Computed values

Q: What does rev-vdW-DF2 give for Al in place of one Si atom 3.1 Å below the Ni-terminated δ-Ni2Si(100) surface (axes b < a < c) (remark: this method missed its lab check on pure metals; the clean slab may be magnetic)?
A: The substitution energy of Al for Si relative to bulk Al and bulk Si is 0.21 eV.

Q: What does RPBE on rescaled rev-vdW-DF2 geometries give for Sb-substituted NiSi2(111) (Si-terminated, one Si → Sb, site depth 4.6 Å) (remark: the same calculation in rev-vdW-DF2 missed its lab check on pure metals)?
A: The substitution energy of Sb for Si (Sb referenced to gas-phase SbH3 minus 3/2 H2, Si to solid Si) is 0.73 eV.

Q: What does r²SCAN give for amorphous Ru37Ta37N26 with one Ta atom replaced by Cu (average over sites) (remark: not checked against measurements; a learned potential made the glass; only 2 sites gave a value)?
A: The substitution energy relative to bulk Cu and bulk Ta is 2.28 eV.

Q: What does rev-vdW-DF2 give for As substituting for one Si atom at a depth of 0.3 Å in Ni/Si-terminated NiSi(111) (axes chosen so that b < a < c) (remark: this method missed its lab check on pure metals)?
A: The substitution energy of As for Si (As referenced to gas-phase AsH3 minus 3/2 H2, Si to solid Si) is -1.08 eV and the ΔE_seg (this site minus the equivalent site at 4.9 Å depth) is -0.94 eV.

Task: estimate the RPBE on rescaled rev-vdW-DF2 geometries result for germanium replacing one molybdenum atom 2.3 Å below the tetragonal MoSi2(110) surface terminated by molybdenum and silicon (remark: the same calculation in rev-vdW-DF2 missed its lab check on pure metals; metastable, as a structure with a displaced host atom lies lower).
Answer: substitution energy of Ge for Mo relative to bulk Ge and bulk Mo 3.96 eV and ΔE_seg (this site minus the equivalent site at 4.6 Å depth) -0.94 eV

Q: What does RPBE on rescaled rev-vdW-DF2 geometries give for Ru-substituted ScSi(010) (Sc-terminated, one Sc → Ru, site depth 2.6 Å) (axes c < a < b) (remark: the same calculation in rev-vdW-DF2 missed its lab check on pure metals)?
A: The substitution energy of Ru for Sc relative to bulk Ru and bulk Sc is 1.84 eV.

Q: What does rev-vdW-DF2 give for Ag-substituted PtSi(011) (Si-terminated, one Si → Ag, site depth 3.1 Å) (axes chosen so that b < a < c) (remark: this method missed its lab check on pure metals)?
A: The substitution energy of Ag for Si relative to bulk Ag and bulk Si is 1.35 eV and the ΔE_seg (this site minus the equivalent site at 5.1 Å depth) is 0.17 eV.

Q: What does RPBE on rescaled rev-vdW-DF2 geometries give for Sn in place of one Al atom in the top plane of the Al-terminated Al3Ti(110) surface (remark: the same calculation in rev-vdW-DF2 missed its lab check on pure metals)?
A: The substitutional energy of Sn at the Al site (reference states: crystalline α-Sn and Al) is -0.35 eV and the ΔE_seg (this site minus the equivalent site at 5.4 Å depth) is -0.88 eV.

Q: What does BEEF-vdW on rescaled rev-vdW-DF2 geometries give for Ru substituting for one Ti atom at a depth of 4.5 Å in Ti(0001) (remark: the same calculation in rev-vdW-DF2 missed its lab check on pure metals; magnetic, but relaxed without spin)?
A: The substitution energy of Ru for Ti relative to bulk Ru and bulk Ti is -0.50 eV.

Task: estimate the rev-vdW-DF2 result for Ni-substituted TaSi2(10-12) (Si-terminated, one Si → Ni, site depth 4.2 Å) (remark: this method missed its lab check on pure metals).
Answer: E_sub (Ni replacing Si, vs. solid Si and FM solid Ni) 1.01 eV

Task: estimate the RPBE on rescaled rev-vdW-DF2 geometries result for Si in place of one Ru atom 3.9 Å below the stepped Ru(10-15) surface (remark: the same calculation in rev-vdW-DF2 missed its lab check on pure metals).
Answer: substitution energy of Si for Ru relative to bulk Si and bulk Ru -0.45 eV

Task: estimate the RPBE on rescaled rev-vdW-DF2 geometries result for In substituting for one Sc atom at a depth of 2.6 Å in Al/Sc-terminated Al3Sc(111) (relaxed In position: off-site) (remark: the same calculation in rev-vdW-DF2 missed its lab check on pure metals).
Answer: substitution energy of In for Sc (In referenced to gas-phase InH3 minus 3/2 H2, Sc to solid Sc) 0.93 eV and ΔE_seg (this site minus the equivalent site at 4.9 Å depth) -0.67 eV